DFT results

rhombohedral Na₄SrP₂ (sodium strontium phosphide) (#166) | GGA-PBEsol (remark: doubtful) | total (electronic + ionic) dielectric constant 20.7
triclinic Be₂Al₂Si₂P₃N₃ (#1) | GGA-PBEsol (remark: doubtful: differences from other cells or methods may come from unequal k-meshes, smearings or other settings) | total (electronic + ionic) dielectric constant 14.5
monoclinic BeZnCd₄Se₆ (beryllium zinc cadmium selenide) (#8) | r²SCAN | total (electronic + ionic) dielectric constant 9.7
monoclinic BaSiP₂O₈ (#12), at p = 3 GPa | GGA-PBEsol | total (electronic + ionic) dielectric constant 8.2
AlTaO4 (F-43m), on the lattice of GaTaO4 | GGA-PBEsol | total (electronic + ionic) dielectric constant 3.7
tetragonal BaCaMo₂O₈ (barium calcium molybdenum oxide) (#82) | GGA-PBEsol | total (electronic + ionic) dielectric constant 12.8
tetragonal Ba₃Lu₂O₆ (barium lutetium oxide) (#139) | r²SCAN | total (electronic + ionic) dielectric constant 22.7
tetragonal SrGaAlTe₄ (strontium gallium aluminum telluride) (#125) | r²SCAN (remark: doubtful) | total (electronic + ionic) dielectric constant 11.6